LDA gives Ta3ZrC4 in Pmmm an energy of formation of -0.7 eV per atom.
HSE gives Ti3NiRh2 in P4/mmm an energy of formation of -0.7 eV per atom.
HSE06+D3(BJ) predicts that AuSbS3 in Cmc21 has an energy of formation of -0.2 eV per atom.
vdW-DF2 predicts that ordered NbSe0.75S1.25 in Cm (remark: doubtful: it includes the strain energy of another functional's geometry) has an energy of formation of -1.1 eV per atom.